crystal & method & remark & energy change on moving the defect from bulk RuAl to the boundary (negative if energetically favourable) [eV] \\
\hline
diffusion of the pair of substitutional Cl and a vacancy on Ru sites along the Σ7 (321)[-111] symmetric tilt grain boundary in CsCl-type RuAl & RPBE & not checked against measurements & -2.12 \\